First-principles data

* SnSi9 [R3m], on the lattice of GeSi9: DFT-PBE density of states within about 0.2 eV of the Fermi level 0.081 states/eV per atom
* TaMoN$_2$ [P$\bar{6}$m2]: WC density of states within about 0.2 eV of the Fermi level 0.512 states/eV per atom, mean Fermi velocity 3.597 10⁵ m/s
* HfWN2 [P-6m2], +2% biaxial strain in the (10-10) plane: DFT (LDA) density of states within about 0.2 eV of the Fermi level 0.155 states/eV per atom, mean Fermi velocity 3.202 10⁵ m/s, energy relative to the unstrained cell 17.89 meV/atom, mean in-plane stress, positive in tension 13.05 GPa
* LiGe [Immm]: DFT-PBEsol density of states within about 0.2 eV of the Fermi level 0.179 states/eV per atom, mean Fermi velocity 6.667 10⁵ m/s
* Zr$_2$CSi [R$\bar{3}$m], at a pressure of 2 GPa: PBE+rVV10L density of states within about 0.2 eV of the Fermi level 0.344 states/eV per atom
* Hf2TiN3 [P-3m1], +4.5% biaxial strain in the (0001) plane: DFT-PBE density of states within about 0.2 eV of the Fermi level 0.374 states/eV per atom, energy relative to the unstrained cell 61.48 meV/atom, mean in-plane stress, positive in tension 19.08 GPa
* NiFeF$_4$ [Cmmm]: DFT-PBE density of states within about 0.2 eV of the Fermi level 0.696 states/eV per atom, spin polarisation near the Fermi level 0.01 %, largest spin moment on one atom 3.463 μB
* NbRuSr$_2$O$_6$ [I4/m], (001) biaxial strain, ε = +0.8%: DFT (r2SCAN) density of states within about 0.2 eV of the Fermi level 0.308 states/eV per atom, spin polarisation near the Fermi level -99.88 %, largest spin moment on one atom 0.800 μB, energy relative to the unstrained cell 1.512 meV/atom, mean in-plane stress, positive in tension 1.845 GPa
* SnZrSe$_4$, sheet, uniaxial strain of -1.2% in the sheet plane, transverse to the shortest primitive vector: DFT-PBEsol density of states within about 0.2 eV of the Fermi level 0.217 states/eV per atom
* Co3PdSi4 [R3], +2% biaxial strain in the (10-10) plane, other dimensions held: DFT-PBEsol density of states within about 0.2 eV of the Fermi level 0.439 states/eV per atom, energy relative to the unstrained cell 13.52 meV/atom, mean in-plane stress, positive in tension 9.114 GPa
* PdO2 [I41/amd], -1.5% uniaxial strain along [001]: DFT (r2SCAN) density of states within about 0.2 eV of the Fermi level 0.448 states/eV per atom
* β′-CdAg: PBE+D3(BJ) density of states within about 0.2 eV of the Fermi level 0.246 states/eV per atom, mean Fermi velocity 14.93 10⁵ m/s, shear modulus (Hill average) 21.57 GPa, Young's modulus (Hill average) 60.02 GPa, elastic constant C11 95.57 GPa, elastic constant C12 90.28 GPa
* PbSi3C2Ge2 [Cmm2], -3% uniaxial strain along [001], other dimensions held: DFT-PBE density of states within about 0.2 eV of the Fermi level 0.308 states/eV per atom, energy relative to the unstrained cell 5.989 meV/atom, uniaxial stress, positive in tension -3.783 GPa
* B20 NiSi [P213], +2% uniaxial strain along [001]: DFT-PBEsol density of states within about 0.2 eV of the Fermi level 0.348 states/eV per atom
* CuGe2 [I4/mcm], started as I4/mcm: DFT-PBEsol density of states within about 0.2 eV of the Fermi level 0.369 states/eV per atom, energy relative to the Fmmm structure 2.47 meV/atom
* ScB$_3$N$_4$ [P$\bar{6}$m2], using the AlB$_3$N$_4$ cell parameters: r2SCAN+rVV10 density of states within about 0.2 eV of the Fermi level 0.190 states/eV per atom
* Al$_2$CuNi [Imm2], +1% strain applied along the [001] axis: DFT-PBE density of states within about 0.2 eV of the Fermi level 0.382 states/eV per atom, mean Fermi velocity 6.634 10⁵ m/s
* B2 LaAg: DFT-PBE density of states within about 0.2 eV of the Fermi level 1.103 states/eV per atom, mean Fermi velocity 4.372 10⁵ m/s
* HfSi$_2$CGe$_2$ [Imm2]: DFT-PBE density of states within about 0.2 eV of the Fermi level 0.317 states/eV per atom
* In$_2$PSb [R3m], at a pressure of 2 GPa: DFT-PBEsol density of states within about 0.2 eV of the Fermi level 0.046 states/eV per atom
* MnGeN2 [P3m1], +2% biaxial strain in the (0001) plane, other dimensions held: DFT (LDA) (remark: not the ground state) density of states within about 0.2 eV of the Fermi level 0.577 states/eV per atom, mean Fermi velocity 2.302 10⁵ m/s, spin polarisation near the Fermi level -33.51 %, largest spin moment on one atom 2.227 μB [observed: unstrained MnGeN2 (Pna21): ordered moment = 3.5 μB (for Mn, 298 K)]
* IrTiSi$_4$ [R$\bar{3}$m]: DFT-PBEsol density of states within about 0.2 eV of the Fermi level 0.372 states/eV per atom
* RuBiO$_3$ [R3m]: DFT-PBE density of states within about 0.2 eV of the Fermi level 0.500 states/eV per atom, spin polarisation near the Fermi level -48.10 %, largest spin moment on one atom 0.541 μB
* MoWAl [Imm2], at a pressure of 16 GPa: PBE+rVV10L density of states within about 0.2 eV of the Fermi level 0.597 states/eV per atom, mean Fermi velocity 5.118 10⁵ m/s
* WOS [Cmmm]: DFT-PBEsol density of states within about 0.2 eV of the Fermi level 0.346 states/eV per atom
* Ni2MnGa [Fm-3m]: DFT-PBEsol density of states within about 0.2 eV of the Fermi level 0.679 states/eV per atom, mean Fermi velocity 4.213 10⁵ m/s, spin polarisation near the Fermi level -30.83 %, shear modulus (Hill average) 42.76 GPa, Young's modulus (Hill average) 119.1 GPa, elastic constant C11 190.4 GPa [observed: C11 = 136 GPa (L2_1 austenite, single crystal, 300 K, near-stoichiometric, ultrasound)]
* Ni$_2$PtCo$_2$Fe$_5$ [P4mm]: DFT (LDA) density of states within about 0.2 eV of the Fermi level 1.025 states/eV per atom, spin polarisation near the Fermi level -68.44 %, largest spin moment on one atom 2.803 μB
* Tl$_2$CaSi$_2$ [P4mm], (110) biaxial strain, ε = -0.5%: DFT-PBEsol (remark: doubtful) density of states within about 0.2 eV of the Fermi level 0.240 states/eV per atom
* Sr2TaSnO6 [P4/mmm], at 2.5 GPa: DFT (LDA) density of states within about 0.2 eV of the Fermi level 0.151 states/eV per atom
* beta-strontium disilicide [I4$_1$/amd], (001) biaxial strain, ε = +0.75%: revTPSS density of states within about 0.2 eV of the Fermi level 0.276 states/eV per atom
* AuAgKCsCl$_6$ [F$\bar{4}$3m]: optB88-vdW density of states within about 0.2 eV of the Fermi level 0.237 states/eV per atom
* GaSbSe3 [R3m], at 8 GPa: TPSS density of states within about 0.2 eV of the Fermi level 0.511 states/eV per atom